Calculated properties

formula; symmetry; system; theory; mean outward shift of the defect site's first shell of neighbours [Å]; largest shift of a host atom [Å]
Ni3CuAl2; P4/mmm; neutral Ni vacancy (next to 8 Al and 6 Ni), 24-atom cell; r²SCAN; -0.018; 0.069
Hf2TiN2O3; Amm2; point defect V(Hf)⁰ (site 1 of 3), supercell size: 48 atoms; HSE; 0.185; 0.352